Computed values

compound, space group, method, bulk modulus [GPa]
TaSiC2, P63mc, PET-MAD-S 1.6 (machine-learned potential), 209